First-principles data

formula  space group  case  theory  remark  top optical phonon [cm⁻¹]
Ti2GaAl  P4/mmm  +2.25% biaxial strain in the (001) plane  GGA-PBE  without LO-TO splitting  295
PdSiC  F4̄3m  -  PET-OMat-S (machine-learned potential)  without LO-TO splitting  294
tungsten semicarbide  Pbcn  -  PET-OMat-S (machine-learned potential)  without LO-TO splitting  710
SnTiS₂Se₂  P2/m  constrained to the SnHfS₂Se₂ lattice  PBE+D3(BJ)  without LO-TO splitting  314